First-principles data

Compound  Functional  Result
Ru (10-11) [P63/mmc] grown on Cu (110) [Fm-3m], fit 4  r²SCAN+rVV10  work of separation 3.81 J/m²; shortest distance across 2.34 Å; contact potential 0.457 eV
I-42d CuInS2(110) on Fm-3m K2SiF6(110)  r²SCAN+rVV10  work of separation 0.311 J/m²; shortest distance across 2.29 Å; interface dipole 0.464 eV
Pna21 BiInO3(010) on F-43m InP(110)  r²SCAN+rVV10  work of separation 1.34 J/m²; shortest distance across 2.14 Å; interface dipole -0.215 eV
CsCl (110) [Pm-3m] grown on SnO2 (100) [P42/mnm]  r²SCAN+rVV10  work of separation 0.463 J/m²; shortest distance across 2.56 Å; interface dipole -2.88 eV